r2SCAN+U predicts that monoclinic LiTi<sub>4</sub>VO<sub>8</sub> in #12 has a volumetric mass density of 4.08 g/cm^3 and an energy relative to the most stable decomposition products of 51 meV per atom.
DFT (r2SCAN) gives a monoclinic NaGeSbO<sub>5</sub>(22-1) slab in #15 a surface energy of 1.55 J/m2.